r2SCAN meta-GGA gives a B2 FeRh(110) slab (space group Pm3̄m, No. 221) (remark: on (110), O next to Fe, H to Rh) an Ea(H₂O* dissociation, r2SCAN) of 0.66 eV, a H₂O dissociation barrier starting from the gas-phase molecule at the r2SCAN level of 0.11 eV and an energy of the H₂O dissociation transition state with the r2SCAN functional of 0.111 eV. r2SCAN meta-GGA predicts that the (110) surface of Co3Be5 (space group Im-3m) (remark: on the CoBe3 side of (110), O next to Be and Co, H to Co) has an Ea(H₂O* dissociation, r2SCAN) of 0.66 eV, an energy of the H₂O dissociation transition state with the r2SCAN functional of -0.052 eV and a dissociative chemisorption energy of H₂O with fragments on neighbouring sites at the r²SCAN level of -1.70 eV. r2SCAN meta-GGA gives the (110) surface of MnGe (space group P213) (remark: on (110), next to Mn) an Ea(H₂O* dissociation, r2SCAN) of 0.91 eV, a H₂O dissociation barrier starting from the gas-phase molecule at the r2SCAN level of 0.52 eV, a dissociative chemisorption energy of H₂O with fragments on neighbouring sites at the r²SCAN level of -0.38 eV and an energy of the H₂O dissociation transition state with the r2SCAN functional of 0.52 eV. r2SCAN meta-GGA predicts that a rhombohedral Zr₃N₂(011̄5) slab (space group R3̄m, No. 166) (remark: on (01−15), nearest to Zr) has an Ea(H₂O* dissociation, r2SCAN) of 0.24 eV and an energy of the H₂O dissociation transition state with the r2SCAN functional of -0.552 eV. r2SCAN meta-GGA predicts that a tetragonal RuIr₃(112) slab (space group I4/mmm, No. 139) (remark: on (112), O next to Ru, H to Ir) has an Ea(H₂O* dissociation, r2SCAN) of 0.92 eV, a H₂O dissociation barrier starting from the gas-phase molecule at the r2SCAN level of 0.25 eV, a dissociative chemisorption energy of H₂O with fragments on neighbouring sites at the r²SCAN level of -0.17 eV and an energy of the H₂O dissociation transition state with the r2SCAN functional of 0.254 eV. r2SCAN meta-GGA gives an orthorhombic ScCoSi₃(131) slab (space group Cmmm, No. 65) (remark: on (131), O next to Sc, H to Co and Sc) an Ea(H₂O* dissociation, r2SCAN) of 0.43 eV and an energy of the H₂O dissociation transition state with the r2SCAN functional of -0.39 eV. r2SCAN meta-GGA predicts that a stannite Cu₂HgSnTe₄(001) slab (remark: on (001), O next to Cu, H to Te) has an Ea(H₂O* dissociation, r2SCAN) of 1.70 eV, a H₂O dissociation barrier starting from the gas-phase molecule at the r2SCAN level of 1.34 eV, a dissociative chemisorption energy of H₂O with fragments on neighbouring sites at the r²SCAN level of 1.34 eV and an energy of the H₂O dissociation transition state with the r2SCAN functional of 1.337 eV. r2SCAN meta-GGA gives a cubic Au₃Zn(111) slab (space group Pm3̄m, No. 221) (remark: on (111), O next to Zn, H to Au) an Ea(H₂O* dissociation, r2SCAN) of 1.17 eV, a H₂O dissociation barrier starting from the gas-phase molecule at the r2SCAN level of 0.70 eV, a dissociative chemisorption energy of H₂O with fragments on neighbouring sites at the r²SCAN level of 0.43 eV and an energy of the H₂O dissociation transition state with the r2SCAN functional of 0.702 eV. r2SCAN meta-GGA gives a cubic LiCu₇(111) slab (space group Fm3̄m, No. 225) (remark: on the LiCu3 side of (111), O next to Li, H to Cu) an Ea(H₂O* dissociation, r2SCAN) of 0.90 eV, a H₂O dissociation barrier starting from the gas-phase molecule at the r2SCAN level of 0.22 eV and an energy of the H₂O dissociation transition state with the r2SCAN functional of 0.22 eV. r2SCAN meta-GGA gives a rhombohedral NaZn₄As₃(101̄4) slab (space group R3̄m, No. 166) (remark: on (10−14), O next to Zn, H to As) an Ea(H₂O* dissociation, r2SCAN) of 1.07 eV, a H₂O dissociation barrier starting from the gas-phase molecule at the r2SCAN level of 0.49 eV, a dissociative chemisorption energy of H₂O with fragments on neighbouring sites at the r²SCAN level of 0.18 eV and an energy of the H₂O dissociation transition state with the r2SCAN functional of 0.488 eV. r2SCAN meta-GGA predicts that a hexagonal AlZr₄N₃(101̄0) slab (space group P6₃/mmc, No. 194) (remark: on (10−10), next to Zr) has an Ea(H₂O* dissociation, r2SCAN) of 0.30 eV and an energy of the H₂O dissociation transition state with the r2SCAN functional of -0.534 eV. r2SCAN meta-GGA predicts that the (001) surface of Ti2WGa (space group P4/mmm) (remark: on the Ti side of (001), nearest to Ti) has an Ea(H₂O* dissociation, r2SCAN) of 0.16 eV and an energy of the H₂O dissociation transition state with the r2SCAN functional of -0.638 eV.